orthorhombic Y$_{2}$MoO$_{5}$ in Pnma
functional: r2SCAN+U
free path beyond which half of the heat is carried at 300 K by the Boltzmann equation in r2SCAN+U: 48.0 nm
share of the heat-carrying phonons' scattering that is by four-phonon collisions at 300 K by the Boltzmann equation in r2SCAN+U: 3.2 %

Ca2Sn3O8 in C2/m
functional: DFT (r2SCAN)
electronic permittivity: 3.44
lowest optical vibration at Γ: 121 cm⁻¹
highest vibration at Γ, with the longitudinal shift: 661 cm⁻¹
mean frequency of the polar vibrations: 308 cm⁻¹

monoclinic Zn$_{2}$(BO$_{3}$)(OH) in P2$_{1}$
functional: a fit to the RPA's screening (on r2SCAN's bands)
inverse range of the screening: 1.36 Å⁻¹

tetragonal Sc$_{4}$MgIn$_{3}$ in I4/mmm
functional: DFT (r2SCAN)
energy of formation: -0.45 eV per atom

rhombohedral Sb$_{3}$Te$_{2}$ in R$\bar{3}$m
functional: r2SCAN+rVV10
density: 6.60 g/cm³
energy above competing phases: 36 meV/atom
cohesive energy: 2.73 eV/atom
states at Fermi level: 0.541 per eV per atom

Dy2Sn2O7 in Fd-3m
functional: r2SCAN0
remark: 4f levels left out
theoretical least direct gap: 5.93 eV

orthorhombic Ba$_{6}$Sb$_{3}$O in Cmc2$_{1}$
functional: r2SCAN+rVV10
remark: the magnetic order is undecided
net moment: 0.09 μB per atom

orthorhombic Ho$_{3}$PS$_{2}$ in Immm
functional: Meep, on r2SCAN
wire-grid extinction ratio at 365 nm: 9.0 dB
wire-grid transmittance at 365 nm: 77 %

marcasite FeS$_{2}$
functional: r2SCAN+rVV10
net moment: 0.00 μB per atom

rhombohedral Zr$_{3}$VFe$_{8}$(02$\bar{2}$1) slab in R3m
functional: DFT (r2SCAN)
surface energy: 2.43 J/m²

rock-salt YN in Fm$\bar{3}$m
functional: AMSET without the carriers' screening of phonons (r2SCAN's bands fitted to HSE06's, with spin-orbit coupling)
mobility of electrons at 600 K by AMSET: 73 cm²/(V s)
peak power factor with electrons at 600 K by AMSET: 14.6 μW/(cm K²)
Seebeck coefficient with 10¹⁹ electrons per cm³ at 600 K by AMSET: -286 μV/K
peak figure of merit with electrons at 600 K for an assumed lattice: 0.55
mobility of electrons at 600 K by AMSET along the second-best axis: 73 cm²/(V s)
rate at which polar phonons scatter electrons in the pure crystal at 600 K: 92.4 per ps

tetragonal AgRuO$_{4}$ in I4$_{1}$/a
functional: DFT (r2SCAN)
largest atomic moment: 0.26 μB
magnetisation: 0.00 T
size of the spin polarisation at Fermi level: 0.00 %
lead of parallel spins over the best other order: -6 meV per magnetic atom

cubic Li$_{3}$YMg$_{4}$(211) slab in Im$\bar{3}$m
functional: DFT (r2SCAN)
surface energy: 0.62 J/m²

orthorhombic In$_{5}$SnSb$_{3}$Te in C222$_{1}$, temperature: 300
functional: r2SCAN+rVV10
lattice thermal conductivity along c at 300 K by the Boltzmann equation in r2SCAN: 5.59 W/(m K)

tetragonal MgFeGaO$_{4}$ in P4$_{1}$22
functional: hybrid DFT (HSE06)
theoretical band gap: 3.24 eV

tetragonal CuBe$_{2}$GaSe$_{4}$ in I$\bar{4}$
functional: DFT (r2SCAN)
bulk modulus: 75 GPa